Simulation summary

ScNbPd2Sn2(0001) surface in R3m by DFT (r2SCAN) (remark: may be polar) -> surface energy γ 1.51 J m-2
L12 MnZn3 in Pm-3m, (100) surface by DFT (r2SCAN) -> surface energy γ 1.39 J m-2
Tm2Fe17C3(21-31) surface in R-3m by DFT (r2SCAN) -> surface energy γ 2.37 J m-2
Cs2GeF6(331) surface in Fm-3m by DFT (r2SCAN) -> surface energy γ 0.16 J m-2
Cu2ZnSnTe2Se2(11-1) surface in C2 by r²SCAN+rVV10 -> surface energy γ 0.51 J m-2
BaPdCd2(041) surface in Cmcm by DFT (r2SCAN) -> surface energy γ 0.69 J m-2
TaW7(310) surface in Im-3m by DFT (r2SCAN) -> surface energy γ 4.01 J m-2
Ag2HgSiSeS3(110) surface in Pc by DFT (r2SCAN) -> surface energy γ 0.21 J m-2
CdBeS2(110) surface in I-42d by DFT (r2SCAN) -> surface energy γ 0.54 J m-2
Tb2Mg(102) surface in I4/mmm by DFT (r2SCAN) -> surface energy γ 0.99 J m-2
HgWN2(0001) surface in P63/mmc by DFT (r2SCAN) (remark: perhaps lowered by a distortion) -> surface energy γ 0.36 J m-2
ordered Hg0.5Zn0.5S(11-20) surface in R3m by r²SCAN+rVV10 -> surface energy γ 0.43 J m-2